{"formula": "(101) surface of α-cristobalite SiO2 with 4.9 Q³ silanols/nm²", "case": "band of the Si-O stretch of OH bonded to Hf and Si (one mode per cell) at the reacting site after the step O-HfCl(OH)2* + H2O → O-Hf(OH)3* + HCl (earlier: HfCl4 binds at O-H and loses Cl as HCl, then H2O replaces the grafted group's Cl with OH, releasing HCl (twice)), 1.6 nm² cell", "xc": "GGA-PBEsol", "remark": "not checked against measurements; the product may have lower forms", "IR intensity per cell with the field normal to the surface [km/mol]": 35}
{"formula": "Zn-doped polar orthorhombic Hf0.5Zr0.5O2 (Pca2₁) with Zn on 3.12% of cation sites and charge-compensating vacancies on 1.56% of O sites", "case": "(111) film at +2% biaxial strain, one quasi-random Zr16Hf15ZnO63 cell, uniform polarization reversal with oxygen crossing the cation planes, through Pbcm", "xc": "r²SCAN", "remark": "the same calculation in r2SCAN+rVV10 missed its lab check; real films switch at far lower fields", "Ec,int from the path's maximum slope, forward direction [MV/cm]": 17.0, "ideal coercive field from the steepest point of the switching energy profile, backward [MV/cm]": 16.3}
{"formula": "Re5/Cu(100)", "case": "unreacted with the surface", "xc": "r2SCAN+rVV10", "remark": "this method missed its lab check", "energy of the non-flat (heaped or upright) geometry referenced to the flat-lying geometry [eV]": -0.71}
{"formula": "H interstitial near the o-Hf0.5Zr0.5O2(100)/a-Al2O3 interface", "case": "3.5 Å into the amorphous Al2O3 from interface 1, bonded to 1 O at charge +1, bonded to 2 Al at charge -1", "xc": "HSE", "remark": "one site in one model", "spin-only total magnetic moment of the supercell, charge state -1 [Bohr magnetons]": 0.00, "shortest interatomic distance from the H atom to a bonded neighbour, Al, charge state -1 [Å]": 1.698, "intrinsic atomic orbital (IAO) partial charge of H in charge state -1 [e]": -0.27}